First-principles data

DFT (r2SCAN) predicts that V4As3 (space group #63) (without spin polarization) has a density of 6.94 g cm⁻³, an atomisation energy per atom of 4.45 eV/atom and a DOS at EF of 0.761 per eV per atom.
DFT (r2SCAN) gives CrWN2 (space group #38) a density of 10.77 g cm⁻³ and an atomisation energy per atom of 5.88 eV/atom.
DFT (r2SCAN) predicts that HfSn3 (space group #51) has a density of 8.59 g cm⁻³, a formation energy ΔEcp relative to the most competing phases of 37 meV atom⁻¹, an atomisation energy per atom of 4.20 eV/atom and a DOS at EF of 0.31 per eV per atom.
r2SCAN+rVV10 gives P4O9 (space group Pnma) a density of 2.72 g cm⁻³ and an atomisation energy per atom of 5.11 eV/atom.
hybrid DFT (HSE06) predicts that Sr3LaMo3O12 (space group #2) has a density of 5.99 g cm⁻³ and a formation energy ΔEcp relative to the most competing phases of 58 meV atom⁻¹.
r2SCAN+rVV10 predicts that Zr2Te3F2 (space group #2) (without spin polarization) has a density of 5.45 g cm⁻³, an atomisation energy per atom of 5.11 eV/atom and a DOS at EF of 0.109 per eV per atom.
r2SCAN+U predicts that TlFeO(CO3) (space group #173) has a density of 5.63 g cm⁻³ and a formation energy ΔEcp relative to the most competing phases of 25 meV atom⁻¹.
r2SCAN+rVV10 gives RuPoBr6 (space group P-1) a density of 5.32 g cm⁻³, a formation energy ΔEcp relative to the most competing phases of 88 meV atom⁻¹ and an atomisation energy per atom of 2.62 eV/atom.
DFT (r2SCAN) predicts that Li4HfF8 (space group #62) has a density of 4.67 g cm⁻³, a formation energy ΔEcp relative to the most competing phases of -5 meV atom⁻¹ and an atomisation energy per atom of 5.07 eV/atom.
DFT (r2SCAN) predicts that HfV2Co (space group #11) has a density of 9.69 g cm⁻³, a formation energy ΔEcp relative to the most competing phases of 54 meV atom⁻¹, an atomisation energy per atom of 5.26 eV/atom and a DOS at EF of 0.85 per eV per atom.
r2SCAN+rVV10 predicts that Bi2Pt3S6 (space group P-3m1) has a density of 8.28 g cm⁻³ and an atomisation energy per atom of 4.23 eV/atom.
DFT (r2SCAN) predicts that indium nitride (space group #216) has a density of 6.85 g cm⁻³, an atomisation energy per atom of 3.68 eV/atom and a DOS at EF of 0.002 per eV per atom. In experiments on it, the density is 6.97 g/cm³ (cubic, X-ray). In experiments on InN (P63mc), the cohesive energy is 3.86 eV per atom (heats of formation).
DFT (r2SCAN) gives Fe4Co3Ni (space group #229) a density of 8.34 g cm⁻³, a formation energy ΔEcp relative to the most competing phases of 43 meV atom⁻¹, an atomisation energy per atom of 4.84 eV/atom and a DOS at EF of 0.77 per eV per atom.
r2SCAN+rVV10 predicts that RuTaO5 (space group #13) has a density of 7.71 g cm⁻³, a formation energy ΔEcp relative to the most competing phases of 22 meV atom⁻¹ and an atomisation energy per atom of 6.26 eV/atom.
DFT (r2SCAN) gives Mg3SbN (space group R-3m) a density of 4.07 g cm⁻³, a formation energy ΔEcp relative to the most competing phases of 35 meV atom⁻¹ and an atomisation energy per atom of 3.21 eV/atom.
r2SCAN+rVV10 predicts that Cs2MnVSe4 (space group #93) has a density of 4.47 g cm⁻³, a formation energy ΔEcp relative to the most competing phases of 68 meV atom⁻¹ and an atomisation energy per atom of 3.75 eV/atom.